Calculations on diffusion of the Ti vacancy along the (101) twin boundary in C54 TiSi2 (in the a<b<c setting) with RPBE (remark: not checked against measurements) yield a barrier height for diffusive migration along [010] of 4.12 eV, a barrier height for diffusive migration along [-101] of 2.95 eV, a minimum migration barrier over directions, relative to the bulk value of -0.62 eV and a migration barrier in the easiest direction minus the bulk's, plus the segregation energy of -1.17 eV.